Simulation summary

r2SCAN predicts that InMnF3 (#12) (remark: not the ground state) has a largest spin moment on one atom of 4.350 μB. HSE06 predicts that a Bi-for-vanadium substitution in Rb2VAs2 (#72) (1 in 6) has a calculated gap between filled and empty levels of 0.508 eV, a net spin moment of the cell of 4 μB and a largest spin moment on one atom of 1.634 μB. HSE06 predicts that a neutral Zr-site vacancy (site 4 of 4) in HfZr5N3 (#65) (36-atom cell, from the pure elements) (remark: doubtful: it includes the strain energy of another functional's geometry) has a formation energy of 4.34 eV. r2SCAN predicts that Li10CuAgO8 (#12) (remark: doubtful: two programs disagree under PBEsol) has an electron effective mass of 1.19 electron masses.